Computed values

Compound & Case & Functional & Remark & Back bonds broken per computational cell \\
\hline
AlN(0001), with NH2 on three in four of the top Al atoms and NH3 on the rest, after replacing 1.0 NH2 per nm² by F & 1.00 nm² cell & r²SCAN+rVV10 & the polar slab has an unscreened field & 0.0 \\
hydroxylated wurtzite ZnO(0001) with 5.6 bridging OH per nm², after adsorbing 3.7 HF per nm² & 1.08 nm² slab cell & r²SCAN+rVV10 & a rebuilt layer, which a real surface needn't reach; the polar slab has an unscreened field & 10 \\
restructured a-Si3N4 with NH2 and NH groups after substituting Cl for 0.9 NH2 groups per nm² & 1.16 nm² slab cell & r²SCAN+rVV10 & one patch of a glass that a learned potential made & 0.0 \\
rearranged F-containing amorphous HfO2 after adsorption of 1.7 HF/nm² & 1.20 nm² slab cell & r²SCAN+rVV10 & a rebuilt layer, which a real surface needn't reach; one patch of a glass that a learned potential made & 9 \\
HCl/m-ZrO2(-111) at a coverage of 10.5 HCl per nm², starting from the clean surface & 1.33 nm² slab cell & r²SCAN+rVV10 & a rebuilt layer, which a real surface needn't reach & 6 \\
germanium (100) surface, initially bare with p(2×2) buckled dimers, with 6.3 × 10¹⁴ F atoms/cm² adsorbed & 1.28 nm² slab cell & r²SCAN+rVV10 & - & 0.0 \\
TiN(111), with a full layer of O in the places of the next N, after adsorbing 3.2 F per nm² & 0.93 nm² slab cell & r²SCAN+rVV10 & a rebuilt layer, which a real surface needn't reach & 9 \\
hydroxylated rutile SnO2(110), with 4.7 terminal OH and 4.7 bridging OH per nm², after adsorbing 0.8 HF per nm² & 1.29 nm² slab cell & r²SCAN+rVV10 & sensitive to the slab's thickness & 0.0 \\
Si(111) with a full top-site H termination (one H per top Si atom) after adsorbing 1.7 HCl per nm² & 1.15 nm² slab cell & r²SCAN+rVV10 & a rebuilt layer, which a real surface needn't reach & 2 \\
initially bare Si0.5Ge0.5(100), with buckled dimers (p(2×2)), after adsorbing 0.8 HF per nm² & 1.23 nm² slab cell & r²SCAN+rVV10 & one random arrangement of the alloy & 0.0 \\
initially bare GaN(10-10) surface at HF coverage of 4.1 nm⁻² & 0.99 nm² slab cell & r²SCAN+rVV10 & - & 0.0 \\
Cu(110) slab, initially bare, with I surface coverage of 1.4 atoms per square nanometre & 0.72 nm² slab cell & r²SCAN+rVV10 & - & 0.0 \\